Ca3FeNb2O9 (P-3m1), at 3 GPa; MS-B86bl (remark: doubtful: the run may have ended in a false, metastable or unconverged electronic or spin state); calculated band gap 0.00 eV
monoclinic NbTe₂ (C2/m, monoclinic), -1.5% biaxial strain in the (100) plane; r2SCAN meta-GGA; longest distance from Te to its first shell of neighbours 2.931 Å
CdAuF₅ (cadmium gold fluoride) (P-1, triclinic); HSE06 hybrid DFT; formation energy -1.62 eV/atom
Sr-Co-Zn-Ga compound SrCoZnGa₂ (P4/mmm, tetragonal); r2SCAN meta-GGA; lattice constant a 4.567 Å; lattice constant c 4.697 Å; density 5.956 g/cm³; mean distance to the nearest neighbour 2.486 Å